First-principles data

RhCu11 in C2/m / HSE06 / enthalpy of formation: 0.00 eV per atom
ZnMo2O4 in Fd-3m, -1.5% uniaxial strain along [110] / WC / D(E) averaged from about 0.4 eV below to about 0.4 eV above EF: 0.508 states/eV per atom
MnGa4CuSe8 in R3m / r²SCAN / D(E) averaged from about 0.4 eV below to about 0.4 eV above EF: 0.167 states/eV per atom / spin polarization near EF: 78.52 % / maximum local spin moment: 4.050 Bohr magnetons
C6H5I2N in P212121, +2% biaxial strain in the (010) plane, other dimensions held / HSE06+D3(BJ) / calculated bandgap energy: 3.79 eV